orthorhombic Ba₂Sb₂O₇ (No. 74), (1 1 0) surface, terminated by a half-occupied layer of O, with O and 2 O beneath, from the bulk band edges; hybrid DFT (HSE06); E_vac − E_VBM 6.87 eV
triclinic AlVO₄ (aluminum vanadium oxide) (No. 2), Mg substitutional on Al (Mg_Al), site 2i at 0.46 0.38 0.71; hybrid DFT (HSE06) (remark: further charges may be stable); donor level (+/0) above E_v 0.28 eV; donor level (+/0) below E_c 4.44 eV; acceptor level (0/-) above E_v 0.75 eV; acceptor level (0/-) below E_c 3.96 eV
orthorhombic SnO (tin oxide) (No. 31), C substitutional on O (CO); r2SCAN+rVV10 with HSE06 band edges; no. of unpaired electrons for defect charge +3 1; no. of unpaired electrons for defect charge +1 1; no. of unpaired electrons for defect charge 0 2; no. of unpaired electrons for defect charge -1 1; no. of unpaired electrons for defect charge -2 0.00
monoclinic Ge₅Te₄Se (No. 12), (1 1 1̄) surface, terminated by a half-occupied layer of Se, with Ge beneath, from the bulk band edges; r2SCAN+rVV10; CBM depth below vacuum 4.18 eV
monoclinic Mg₂NbN₃ (magnesium niobium nitride) (No. 15), Nb-on-Mg antisite defect (NbMg); r2SCAN with HSE06 band edges (remark: further charges may be stable); no. of unpaired electrons for defect charge +3 0.00; no. of unpaired electrons for defect charge +2 1; no. of unpaired electrons for defect charge +1 2
LaY4In5 (P4/mmm); DFT (r2SCAN); calculated bandgap energy 0.00 eV
cuprite (Cu₂O), Zn-vacancy pair (ZnCu–VCu); hybrid DFT (HSE06) (remark: the host may rearrange around v_Cu(0)); E_b for p-type limit, E_F = E_v (energy cost of separating the pair) 1.21 eV; E_b for neutral defects (energy cost of separating the pair) 2.59 eV
Tl2Cu(SeO4)2·6H2O (P21/c); DFT (r2SCAN); saturation magnetization 0.033 T